Within rev-vdW-DF2, an ordered monolayer of the phosphonic acid C12H11O3P (R-PO(OH)2 → RPO3H* + ½ H2, R = biphenyl-4-yl) on adsorbate-free Mo(110) surface (4.09 molecules per nm², 2 per cell) (remark: this kind of calculation missed its lab check; such changes were mostly too negative) is found to have a coating-induced work function change of -2.45 eV.
Within BEEF-vdW on rev-vdW-DF2 geometries, an ordered monolayer of the thiol C11H24OS (R-SH → RS* + H*, R = 11-hydroxyundecyl, H* on a surface anion) on pristine anatase TiO2(101) (2.58 molecules per nm², 1 per cell) (remark: this kind of calculation missed its lab check; such changes were mostly too negative; protons moved, so the layer isn't quite the equation's product) is found to have a coating-induced vacuum level shift without band bending of -1.64 eV.
Within optB88-vdW on rev-vdW-DF2 geometries, an ordered monolayer of the amine C6H7N (R-NH2 → RNH2*, R = phenyl) on bare monoclinic WO3(001) (1.84 molecules per nm², 1 per cell) (remark: this kind of calculation missed its lab check; such changes were mostly too negative) is found to have a coating-induced vacuum level shift without band bending of -1.07 eV.
Within rev-vdW-DF2, an ordered monolayer of the amine C12H27N (R-NH2 → RNH2*, R = dodecyl) on bare TiN(100) (3.74 molecules per nm², 1 per cell) (remark: this kind of calculation missed its lab check; such changes were mostly too negative) is found to have a coating-induced work function change of -1.59 eV.